When monoclinic Co<sub>3</sub>IrSiGe (space group Pm, No. 6) is calculated with DFT-PBE, the Ir-site bond length averaged over the 13 nearest neighbours is 2.647 Å.